Calculated properties

With EV93, we obtain for GaBP2 in P-4m2 (-1.6% uniaxial strain along [100]) a theoretical VBM–CBM gap of 0.53 eV.
With HSE06, we obtain for Sr3NbSn2O9 in P-3m1 (remark: doubtful: the run may have ended in a false, metastable or unconverged electronic or spin state; without LO-TO splitting) a highest phonon wavenumber at q = 0 (without LO–TO splitting) of 803 1/cm.